DFT results

Task: estimate the DFT-PBE result for β-molybdenum digermanide.
Answer: density of electronic states g(E) within roughly 0.2 eV on either side of the Fermi level 0.253 states/eV per atom and ⟨v_F⟩ 3.868 10⁵ m/s

Q: What does HSE06@PBE give for a sheet of Ga2SeS (R3m) (1 layer) (remark: doubtful)?
A: The VBM depth below vacuum is 6.44 eV.

Task: estimate the DFT (LDA) result for SiGe4C7 (Cm, #8) (remark: doubtful: it includes the strain energy of another functional's geometry).
Answer: E_f 0.84 eV atom⁻¹

Task: estimate the HSEsol result for Bi3SbSeTe5 (Cm, #8).
Answer: theoretical direct band gap 0.577 eV

Q: What does DFT-PBEsol give for GaAlN2(010) surface (Pmc21, #26) (16.3 Å film)?
A: The E_surf is 1.83 J/m^2.

Q: What does DFT-r2SCAN give for WCrO6 (Imma)?
A: The ρ is 4.840 g cm⁻³, the average nearest-neighbour interatomic distance is 1.736 Å, the a is 7.162 Å, the lattice constant b is 7.174 Å, the c is 8.864 Å and the mean interatomic distance between chromium and its 5 nearest neighbouring atoms is 1.765 Å.

Q: What does r²SCAN+rVV10 give for BAlN2(100) surface (Pmn21, #31) (12.7 Å film) (remark: doubtful: it includes the strain energy of another functional's geometry)?
A: The E_surf is 1.17 J/m^2.

Q: What does DFT-PBE give for the (100) surface of GaBi (P4/nmm) (11.7 Å film)?
A: The theoretical electronic band gap is 0.00 eV.

Q: What does DFT-PBE give for SnGeN2(010) surface (Ima2, #46) (11.7 Å film)?
A: The average nearest-neighbour interatomic distance is 1.947 Å, the extent of the slab's atomic coordinates along the surface normal is 9.848 Å and the minimum distance between any two atoms is 1.763 Å.

Task: estimate the DFT-r2SCAN result for CsGaS2-mC16.
Answer: mean interatomic distance between gallium and its 4 nearest neighbouring atoms 2.288 Å

Q: What does DFT-PBEsol give for Bi2Sb2S3Te3(010) surface (Cm, #8) (6.2 Å film) (remark: doubtful: the cell's symmetry or starting geometry may have kept it from a lower structure)?
A: The VBM depth below vacuum is 4.91 eV.

Task: estimate the PET-OMat-S (machine-learned potential) result for Ni2GeSi (P21/m, #11).
Answer: E_f -0.38 eV atom⁻¹

Q: What does DFT-PBEsol give for neutral W on the Al site (WAl) (next to 8 Al and 4 W) in WMoCuAl5 (P4/mmm, #123) (32-atom cell)?
A: The density of electronic states g(E) within roughly 0.4 eV on either side of the Fermi level is 0.282 states/eV per atom.

Task: estimate the DFT-PBEsol result for Pb at the Ga position (PbGa) in Cu2InGaSe4 (I-4, #82) (1 in 4).
Answer: a 5.703 Å, c 11.49 Å and average of the 4 shortest interatomic distances from the doping site 2.777 Å

Q: What does DFT-PBE give for a neutral Ge vacancy (VGe) (site 5 of 6) in Ge6Si (C2/m, #12) (56-atom cell)?
A: The theoretical gap between the highest occupied and lowest unoccupied levels is 0.000 eV.

Q: What does DFT-PBE give for Sc4In2GaAlN8 (Cm) (remark: doubtful: it includes the strain energy of another functional's geometry)?
A: The energy relative to the composition-weighted average of Sc4In3AlN8 and Sc4Ga3AlN8 in their Cm forms is 5.042 meV per atom.